First-principles data

formula; space group; case; theory; remark; result
gas-phase dissociative ionization e⁻ + ZnEt(OH) → ZnEt⁺ + OH + 2 e⁻; -; -; B2GP-PLYP-D3(BJ)//ωB97X-D3(BJ); not checked against measurements; thermodynamic threshold energy at 0 K 11.23 eV
Sc(acac)3 adsorbed on Sc/Si-terminated ScSi(010) (axes c < a < b); -; acac: acetylacetonate; rev-vdW-DF2; the program warned about an electronic state; "shortest Sc–Si bond length between adsorbate and surface 2.83 angstrom; shortest scandium-scandium bond from adsorbate to surface 3.31 angstrom; shortest O–Sc bond length between adsorbate and surface 2.01 angstrom; shortest C–Sc bond length between adsorbate and surface 2.37 angstrom; largest C-C bond length inside the adsorbate 1.53 angstrom; maximum Sc-O bond length within the adsorbate 2.27 angstrom"
reaction HiPr-amd* → iPr-amd* + H* on Ni-terminated δ-Ni2Si(100) (axes b < a < c); -; HiPr-amd: N,N'-diisopropylacetamidine, iPr-amd: N,N'-diisopropylacetamidinate; rev-vdW-DF2; this method missed its lab check; "activation energy (Ea) relative to the adsorbed reactant state 1.13 eV; ETS relative to the gas-phase reactant -0.88 eV"
amorphous In-Ga-Zn-O (In:Ga:Zn = 1:3:6); -; "O atom (bonded to 1 Ga and 3 Zn; 3.80 Å from the defect) at interstitial H (charge +1; as a hydroxyl; nearest metals Zn at 2.4 Å, Zn at 2.5 Å, Zn at 2.6 Å, Zn at 2.8 Å and Zn at 2.9 Å)"; r2SCAN; "such values missed their lab check; a learned potential made the glass; includes a lasting rearrangement of the glass; the sign means little, as η is near 1"; "oxygen-17 quadrupolar coupling C_Q 1.89 MHz; quadrupolar asymmetry parameter ηQ 0.90"
tungsten mononitride; Pm3̄m, cubic; Au at the W position; r2SCAN; -; "Au Bader charge 0.20 e; Au site moment, m(Au) 0.0 μB; relaxation volume ΔV_rel 3.9 Å^3; shortest gold-nitrogen distance 2.17 angstrom"
tetragonal P42/nmc phase of HfO₂ with Y (12.5% of cation sites) and Si (6.25% of cation sites), charge-balanced by vacancies on 3.12% of the O sublattice; -; 0 GPa, Hf₂₆Y₄Si₂O₆₂ quasirandom supercell, single configuration; r2SCAN+rVV10; "this method missed its lab check; the polar phase is strongly distorted"; total energy difference with respect to the polar Pca2_1 polymorph -56.7 meV per formula unit
GaN in the flat-layer P6_3/mmc-type hexagonal structure (planarity imposed), 41.7% of cation sites occupied by Lu; -; 0 GPa, Ga₂₈Lu₂₀N₄₈ quasirandom supercell, single configuration; HSE06 on r2SCAN+rVV10 geometries; this method missed its lab check; calculated band-gap energy (counting any defect levels) 2.27 eV
gas-phase dissociative electron attachment e⁻ + Ta(NtBu)F2 → TaF2⁻ + NtBu; -; -; ωB97M-V//ωB97X-D3(BJ); "not checked against measurements; a ground state's spin is unsure"; thermodynamic threshold energy at 0 K 4.42 eV